Calculated properties

Calculations on an isolated N$_{2}$ molecule on free-standing graphene with a di-vacancy rimmed by 4 substitutional N atoms (in its physisorption well) with r2SCAN+rVV10 yield a r(N-N) of the molecule of 1.099 Å, a maximum atomic displacement Δr$_{max}$ within the membrane of 0.02 Å and a magnetic moment from the integrated net spin density of 0.00 μ_B.